First-principles data

β-Ga2O3(001) slab in vacuum (6 cation layers, bulk space group C2/m), indexed on a 12.2 × 3.0 × 5.8 Å cell, 2×1 supercell, 2 O per face replaced by NH, per 37 Å² cell by r2SCAN+rVV10 (remark: not checked against measurements; sensitive to the arrangement of H) → ΔIP vs. bare film (bulk VBM reference, mean of both surfaces) -2.61 eV
a free-standing (100) film of 8 cation layers cut from tetragonal (P42/nmc) Hf0.5Zr0.5O2, indexed on a 3.6 × 3.6 × 5.2 Å cell, Hf and Zr in alternate planes, with 4 H2O taken up on each face per 37 Å² cell by r2SCAN+rVV10 (remark: not checked against measurements; the bare film is only metastable; it may have no barrier to the lower form; some molecules are loosely bound and turn easily; sensitive to the arrangement of H; only metastable) → ΔIP vs. bare film (bulk VBM reference, mean of both surfaces) 0.14 eV
freestanding (011)-oriented HfO2 thin film 8 cation layers thick, cut from the ferroelectric orthorhombic Pca2_1 phase, polar axis ∥ c, H2O adsorbed on both sides (4 per side per 37 Å² cell), the positive side losing 1 H⁺ per cell to the negative side by r2SCAN+rVV10 (remark: not checked against measurements; the bare film is only metastable; some molecules are loosely bound and turn easily; sensitive to the arrangement of H) → ΔIP vs. bare film (bulk VBM reference, mean of both surfaces) 0.35 eV
vacuum-separated ZrO2 (001) slab containing 6 cation planes and constructed from the tetragonal structure (space group P42/nmc), indexed with a = 3.6 Å, b = 3.6 Å, c = 5.2 Å, coverage of 2 HCl per 26 Å² on each surface by r2SCAN+rVV10 (remark: not checked against measurements; the bare film is only metastable; sensitive to the arrangement of H) → ΔIP vs. bare film (bulk VBM reference, mean of both surfaces) 1.10 eV